Calculated properties

hexagonal BaGe3O4 (#190), on the lattice of BaSn3O4 by TASK → directionally averaged hole effective mass (harmonic mean) 1.175 m_e
monoclinic RbKS5 (#8) by DFT (PBEsol) → volume per atom 29.6 Å³ per atom